First-principles data

We ran PBE0-D3(BJ)/SMD//B3LYP-D4 with 12 explicit outer waters on the aqueous-phase association [Sb(OH)3] + HF ⇌ [SbF(OH)2(H2O)] (remark: not checked against measurements, and ωB97M-V/SMD's mean absolute error on binding constants is 1.8 log units) and found that its log10 of the equilibrium constant at 25 °C is 1.9.
We ran scalar-relativistic r2SCAN on the bromine–zirconium neutral-atom pair in isolation (lowest electronic state found, head-on collision, vs. center-of-mass energy) (remark: not checked against measurements; r2SCAN's free Zr atom has a configuration that isn't the lowest in CCSD(T)) and found that its distance of closest approach (at 1 eV) is 1.867 Å, its distance of closest approach (at 3 eV) is 1.801 Å, its distance of closest approach (at 10 eV) is 1.649 Å, its distance of closest approach (at 30 eV) is 1.434 Å and its distance of closest approach (at 100 eV) is 1.147 Å.